Simulation summary

## amorphous InGaZnO4 generated with a cooling rate of 3 K/ps, O atom (bonded to 2 In and 1 Zn at 2.00 to 2.20 Å), pristine, quenched model 4
r²SCAN results
remark: such values missed their lab check; a learned potential made the glass
¹⁷O QCC (C_Q): 5.96 MHz
electric-field-gradient (EFG) asymmetry η: 0.23

## amorphous phase of In-Ga-Zn-O with 2:1:1 cation stoichiometry, O atom (bonded to 1 In, 1 Ga and 2 Zn; 2.83 Å from the defect) at an O vacancy (charge 0; the missing O was bonded to 2 In and 2 Zn; nearest metals Zn at 1.6 Å, In at 1.9 Å, In at 2.2 Å, Zn at 2.4 Å and In at 3.5 Å)
HSE06 on r²SCAN geometries results
remark: such values missed their lab check; a learned potential made the glass
¹⁷O QCC (C_Q): 3.14 MHz